First-principles data

According to r²SCAN+rVV10, orthorhombic antipolar ZrO$_{2}$ (space group No. 61, Pbca) containing calcium on 3.12% and tungsten on 3.12% of its cation sites (stress-free, Zr$_{30}$CaWO$_{64}$ SQS supercell, one configuration) (remark: not checked against measurements) has a relative energy (polar Pca2_1 phase = 0) of -14.8 meV per formula unit.
At the DD-PBE0 level, F on O's site in amorphous Ga2O3 (remark: a learned potential made the glass; not checked against measurements) shows a standard deviation over sites of the Fermi level, counted upwards from the conduction band minimum, at which the ion takes two electrons and parts into a neutral O vacancy and a distant ion (charge +1) of 0.21 eV.
At the optB88-vdW//rev-vdW-DF2 level, the reaction Hf(N(CH3)2)3(Cp)* → Hf(N(CH3)2)3* + (Cp)* on Si-terminated HfSi(210) (axes b < c < a) (remark: this method puts whole depositions too far uphill) shows a reaction energy with each species adsorbed separately of -1.50 eV.
According to r²SCAN+rVV10, the reaction Si-O + HBr → Si-Br + H-O of one molecule with one Si-O bond in amorphous Si4O5N2 (at one 1.64 Å bond picked for a low transition state and for a low product, with the attacked Si bonded to 3 O and 1 N, and the leaving O to 2 Si at an angle of 94° to the bond, before the molecule comes) (remark: a learned potential made the glass) has a q$_{Bader}$(attacked Si) of 3.21 e and a net Bader charge on the departing O of -1.61 e.
According to PBEsol + harmonic transition-state theory on rescaled r²SCAN geometries and vibrations, bromine interstitial migration in cubic aluminum (#225) (p(Br$_{2}$) = 1 bar, dilute-solution approximation, compound formation neglected) (remark: not checked against measurements; the small cell strains the interstitial, raising its energy; the small cell strains the saddle, raising its energy; the barrier differs much at the rougher settings that chose the path) has a base-10 logarithm of the permeability in atoms per meter per second at 100 °C of -39.5, a base-10 logarithm of the permeability in atoms per meter per second at 400 °C of -13.9 and a base-10 logarithm of the permeability in atoms per meter per second at 800 °C of -1.9.
According to RPBE, S at the coincidence boundary between Ru (0001) and WC-prototype TaN (0001) terminated by Ta (1 solute per 1.01 nm², 16:13 surface unit cell match, twist angle 13.9°, TaN strain 2.2% and 2.2%) (remark: the same calculation in r2SCAN missed its lab check; an idealized interface, with no sites tried inside the TaN; the conductor would break within itself first) has a free-surface minus interface segregation energy per solute atom (Rice-Wang, negative = embrittling), with the solute on the Ru fracture surface of -2.91 eV.
According to r²SCAN+rVV10//rev-vdW-DF2, the reaction Zr(cyclo[C(CH3)CHCCHCH])* → Zr* + cyclo[C(CH3)CHCCHCH]* on Al-terminated D023-ZrAl3(110) (remark: the same calculation in rev-vdW-DF2 missed its lab check) has an activation energy (E$_{a}$) relative to the adsorbed reactant state of 2.43 eV.
According to DD-r²SCAN, a complex of a lithium interstitial defect and a tin substitutional on silicon in α-quartz silica (#154) (energetically preferred configuration in each charge state) (remark: the supercell may bias an open shell's anisotropy; not checked against measurements) has a dE_f/dε for biaxial strain in the (001) plane, tension positive, q = 0 of -172 meV/%, a strain derivative of the defect formation energy for uniaxial stress along [100] (tensile strain positive), charge state 0, minimum over defect orientations of -112 meV/% and a maximum ∂E$_{form}$/∂ε over orientations, uniaxial tension along [100] with lateral relaxation, charge state 0 of -33 meV/%.
According to r²SCAN with semicore states, an O atom (bonded to 2 In and 1 Ga at 1.82 to 2.13 Å) in In-Ga-O in the amorphous phase (In:Ga at. ratio 1:1) (defect-free, melt-quenched sample 5) (remark: such values missed their lab check; a learned potential made the glass) has a ¹⁷O C_Q of 4.95 MHz.
According to PBEsol on r²SCAN geometries, Ca impurity in trigonal Ni$_{2}$Al$_{3}$ (#164) (chemical potentials bounded by the elemental phases or spontaneous vacancy formation, competing compounds not considered) (remark: the same calculation in r2SCAN missed its lab check; this route is in doubt) has an activation energy for Ni-vacancy-mediated diffusion at equilibrium under Ni-rich conditions, referenced to the most stable site of 6.13 eV, a Q (V_Al mechanism, equilibrium, Ni-rich, from the most stable site) of 2.57 eV, a Q (V_Ni mechanism, equilibrium, Al-rich, from the most stable site) of 1.99 eV and an activation energy for Al-vacancy-mediated diffusion at equilibrium under Al-rich conditions, referenced to the most stable site of 3.60 eV.
At the DFT-r2SCAN level, Si-site B at the coincidence heterointerface of NiSi$_{2}$(111) (Si termination) with TaN(0001) (WC prototype, Ta termination) (1 solute per 0.88 nm², 7:12 surface unit cell match, twist angle 10.9°, TaN strain -1% and -1%) (remark: this method missed its lab check; an idealized interface, with no sites tried inside the TaN; the host has moments that may be an artifact; the conductor would break within itself first) shows a Rice-Wang embrittlement energy per solute atom, signed negative for embrittlers and positive for cohesion enhancers, solute ending up on the TaN fracture surface of 0.28 eV and a change in work of separation per unit area, solute on the TaN fracture surface of 0.05 J/m^2.
According to harmonic transition-state theory on optB88-vdW//rev-vdW-DF2, the reaction Ru(tmm)(CO)2* → Ru(CO)2* + tmm* on Al/Ru-terminated RuAl(110) (tmm: trimethylenemethane) (remark: the same calculation in rev-vdW-DF2 missed its lab check on barriers) has a log10 k$_{f}$(200 °C) in s⁻¹ of 8.8, a log10 k$_{f}$(300 °C) in s⁻¹ of 9.7, a log10 k$_{f}$(400 °C) in s⁻¹ of 10.3 and a log₁₀(k_−1/s⁻¹), reverse step, per site with θ = 1 for each reacting adsorbate, T = 300 °C of 10.1.
According to r²SCAN on HSE06 geometries, a substitutional niobium dopant in diamond (carbon) (charge -1, spin 1, about Td symmetry, nucleus: C with 4 C at 1.52 to 1.55 Å, 3.94 Å from the atom with the most spin, mean of 12 alike) (remark: in a test radical the isotropic part was over 25% off the all-electron value) has an A$_{iso}$(¹³C) of 1.19 MHz and an anisotropic ¹³C HFC A$_{aniso}$ (A∥ = A$_{iso}$ + 2A_aniso) of 0.47 MHz.
According to r²SCAN+rVV10//rev-vdW-DF2, the reaction Ni(CH2CHCH2)Cp(g) + 3/2 Si2H6(g) → NiSi2(s) + CpH(g) + SiH3CH2CHCH2(g) + 5/2 H2(g) (remark: this method missed its lab check, putting depositions too far uphill) has a reaction energy (electronic) of -2.36 eV, a Gibbs free energy change at 200 °C for gaseous reactants and products each at 1 bar of -3.41 eV, a Gibbs free energy change at 300 °C for gaseous reactants and products each at 1 bar of -3.62 eV and a Gibbs free energy change at 400 °C for gaseous reactants and products each at 1 bar of -3.83 eV.
At the TASK level, interstitial H near the interface of SiO2 on Ge(001) (2.4 Å into the amorphous SiO2 from interface 2, bonded to 1 O at charge +1, bonded to 1 H at charge -1) (remark: one site in one model; the defect moves or rebonds away from this site; its depth differs with its charge; the same calculation in HSE06 missed its lab check) shows a defect effective U parameter centered on charge state 0 of 0.10 eV.
At the DFT-r2SCAN level, an isolated [100] nanowire with a diameter of 1.32 nm, made of cubic ScAl (#221) (24 atoms/cell, cell formula Al$_{12}$Sc$_{12}$, 300 K, I ∥ wire axis) (remark: not checked against measurements; magnetic here, unlike the bulk, perhaps spuriously) shows a ballistic electrical conductance for a chemical potential shift of -0.2 eV of 8.50 G₀, a ballistic electrical conductance for a chemical potential shift of -0.1 eV of 7.65 G₀, a ballistic electrical conductance for a chemical potential shift of +0.1 eV of 8.57 G₀ and a ballistic electrical conductance for a chemical potential shift of +0.2 eV of 8.34 G₀.